pyrite-type N2Pd, lithium-for-palladium substitution, on 1 of 16 sublattice sites
functional: HSE06
remark: doubtful: it includes the strain energy of another functional's geometry
substitution energy: -2.13 eV

AlO6Sc3 (space group Cmc2_1), nitrogen-for-oxygen substitution (site 2 of 4), on 1 of 24 sublattice sites
functional: AM05
remark: doubtful: it includes the strain energy of another functional's geometry
substitution energy: 5.21 eV

CdCu2GeTe4 (space group I-42m), arsenic-for-tellurium substitution, on 1 of 16 sublattice sites
functional: HSE06
remark: doubtful: it includes the strain energy of another functional's geometry
substitution energy: 1.13 eV

AlNTi2 (space group P6_3/mmc), magnesium-for-aluminum substitution, on 1 of 8 sublattice sites
functional: r²SCAN
substitution energy: 1.19 eV

AuCu5Zn2 (space group Pbam), Pt substituting for Au, 1 in 4
functional: mBEEF
remark: doubtful: it includes the strain energy of another functional's geometry
substitution energy: -0.63 eV

GePd5PtSi2 (space group Amm2), cadmium-for-palladium substitution (site 3 of 3), on 1 of 20 sublattice sites
functional: PBEsol
substitution energy: 1.07 eV

Ga3AlN2P2 (space group Amm2), Hg substituting for Al, 1 in 4
functional: HSE06
remark: doubtful: it includes the strain energy of another functional's geometry
substitution energy: 3.56 eV

C3Hf5Sn2 (space group C2/m), nitrogen-for-carbon substitution (site 2 of 2), on 1 of 9 sublattice sites
functional: r²SCAN
remark: doubtful: two programs disagree under PBEsol
substitution energy: -1.28 eV

Cd2Te3Zn (space group P1), vanadium-for-zinc substitution (site 2 of 2), on 1 of 4 sublattice sites
functional: r²SCAN
substitution energy: 0.73 eV

Ti3Sb (space group Pm-3n), In substituting for Sb, 1 in 8
functional: r²SCAN
substitution energy: 1.00 eV

Pd2Ta (space group Immm), gallium-for-palladium substitution, on 1 of 18 sublattice sites
functional: HSE06
remark: doubtful: it includes the strain energy of another functional's geometry
substitution energy: 0.10 eV

Ge4S2SeTe (space group Cc), antimony-for-tellurium substitution, on 1 of 4 sublattice sites
functional: r²SCAN
remark: doubtful: it includes the strain energy of another functional's geometry
substitution energy: 1.02 eV

La2RhSi3 (space group P6/mmm), germanium-for-silicon substitution, on 1 of 12 sublattice sites
functional: HSE06
substitution energy: 0.06 eV

PRh4Si (space group R-3m), sulfur-for-phosphorus substitution, on 1 of 4 sublattice sites
functional: HSE06
remark: doubtful
substitution energy: 1.33 eV

F3O4PSn3 (space group P1), hydrogen-for-oxygen substitution (1-fold site), on 1 of 12 sublattice sites
functional: SCAN+rVV10
remark: doubtful: it includes the strain energy of another functional's geometry
substitution energy: 5.55 eV

GaHf2Zn2 (space group P4/mbm), mercury-for-gallium substitution, on 1 of 6 sublattice sites
functional: r²SCAN
substitution energy: 0.57 eV